Computed values

With rev-vdW-DF2, we obtain for Sn2TiSe6 (P-31m) a formation energy of -0.54 eV per atom. Calculations on a (10-10) slab of Sc2SbS (R-3m) (9.9 Å film) with DFT (LDA) (remark: doubtful: it includes the strain energy of another functional's geometry) yield a surface energy of 1.30 J/m². Calculations on a (100) slab of AgHg2AlSe4 (I-42m) (15.0 Å film) with DFT (r2SCAN) yield a surface energy of 0.32 J/m². With DFT (r2SCAN), we obtain for a (001) slab of Fe2AgS3 (P2_1/c) (10.6 Å film) a magnetic moment of 0.81 μB per atom. Calculations on Lu substituting for Y in Y3Ge5 (P-62c) (1 in 12) with optB88-vdW (remark: doubtful: it includes the strain energy of another functional's geometry) yield a substitution energy of 0.46 eV. Calculations on Mg2MnSe3 (Imm2) with DFT-PBEsol (remark: not the ground state; without LO-TO splitting) yield a highest zone-center phonon of 283 cm⁻¹. With HSE12s, we obtain for Pt6SiGe (I-42m) a calculated band gap of 0.00 eV. With DFT (r2SCAN), we obtain for a (110) slab of Fe6Co (I4/mmm) (9.9 Å film) a surface energy of 2.60 J/m². With DFT-PBEsol, we obtain for a (001)-cut slab of Sr5Sn2 (about 8 Å thick) a calculated band gap of 0.00 eV. With HISS, we obtain for Pt7PdGe2Si6 (Pm) a density of states within about 0.4 eV of the Fermi level of 0.199 states/eV per atom. With DFT (r2SCAN), we obtain for V4SiSe8 (F-43m) a density of states within about 0.4 eV of the Fermi level of 0.365 states/eV per atom, a spin polarisation near the Fermi level of -41.33 % and a largest spin moment on one atom of 1.063 μB. Calculations on a neutral H vacancy in Cu2PtC6N8H6 (P-3m1) (69-atom cell) with vdW-DF-C09 yield a net spin moment of the cell of 1 μB and a largest spin moment on one atom of 0.502 μB.